Computed values

According to DFT-HSE06, intermetallic CrPt2Cd [P4/mmm] has a magnetic moment per atom of 0.00 μ_B/atom.
According to rMS-RPBEl, the thulium manganese germanide TmMn2Ge2 [I4/mmm] ((110) biaxial strain, ε = +1.5%) has a magnetic moment per atom of 1.20 μ_B/atom.